When the point defect Ni_Ge in diamond-cubic Ge (No. 227) is calculated with DD-RSH-CAM, the distance between Ni and its nearest neighbor Ge in the 0 charge state is 2.40 Å, the Δr(Ni) from the lattice site, q = 0 is 0.22 Å, the distance between Ni and its nearest neighbor Ge in the -1 charge state is 2.38 Å, the Δr(Ni) from the lattice site, q = -1 is 0.13 Å, the distance between Ni and its nearest neighbor Ge in the -2 charge state is 2.39 Å and the Δr(Ni) from the lattice site, q = -2 is 0.11 Å.